First-principles data

formula & symmetry & case & theory & Bader charge on Rh [e] & local magnetic moment on Rh [Bohr magnetons] & defect relaxation volume [Å3] & closest Rh-Ta contact [Å] & closest Rh-N contact [Å] \\
\hline
Ta2N & P-31m, No. 162 & point defect Rh_i & r²SCAN & -1.24 & 0 & 16.2 & 2.41 & 2.60 \\